Compound  Space group  Case  Theory  Remark  Result
BaPbZrSnO6  Pmm2, #25  -  DFT-PBE  doubtful  directional harmonic mean hole mass ⟨1/mh*⟩⁻¹ 1.742 m_e
MnCl2  -  two-dimensional structure, on the lattice of MgCl2  DFT-PBEsol  -  directional harmonic mean hole mass ⟨1/mh*⟩⁻¹ 1.075 m_e; max. atomic spin moment ms 4.500 μ_B
NaBaTiBiO6  F-43m, #216  -  DFT (r2SCAN)  doubtful  directional harmonic mean hole mass ⟨1/mh*⟩⁻¹ 1.333 m_e
In4Si3O12  I-43d, #220  -  DFT-PBE  doubtful  directional harmonic mean hole mass ⟨1/mh*⟩⁻¹ 7.672 m_e